Simulation summary

HSEsol gives Ba$_{2}$AuCu (R3m, rhombohedral) (under uniaxial strain of +1.2% in the [1-100] direction) a density of states within about 0.2 eV of the Fermi level of 0.504 states/eV per atom, a mean Fermi velocity of 3.777 10⁵ m/s, an energy relative to the unstrained cell of 0.611 meV/atom and a uniaxial stress, positive in tension of 0.449 GPa.

DFT-HSE06 gives Ir$_{4}$GeSi (P4/mmm, tetragonal) (in the Ni$_{4}$GeSi lattice) a lowest optical phonon at the zone centre (negative if imaginary) of 115.9 cm⁻¹.

DFT (LDA) predicts that CsKS (F-43m, cubic) has a volume of 36.3 Å³/atom.

vdW-DF3-opt1 predicts that GeSi$_{3}$ (R3m, rhombohedral) (+0.8% (0001) biaxial strain) has an energy relative to the unstrained cell of 1.651 meV/atom and a mean in-plane stress, positive in tension of 1.581 GPa.